Simulation summary

MS-B86bl run on tetragonal BaAg4Sb2 [P42/mnm] finished: D(E) averaged from about 0.4 eV below to about 0.4 eV above E_F = 0.252 states/eV per atom
GAM run on monoclinic ordered In0.5Ga1.5BAs3 [Pm], Ge_As center (site 3 of 6), sublattice concentration 1/12 finished: D(E) averaged from about 0.4 eV below to about 0.4 eV above E_F = 0.167 states/eV per atom
hybrid DFT (HSE06) run on MoSi2-type Ti2Pd [I4/mmm] finished: D(E) averaged from about 0.4 eV below to about 0.4 eV above E_F = 0.498 states/eV per atom
DFT (r2SCAN) run on triclinic Sn3InGe11C3 [P1], intermediate pair configuration finished: D(E) averaged from about 0.4 eV below to about 0.4 eV above E_F = 0.128 states/eV per atom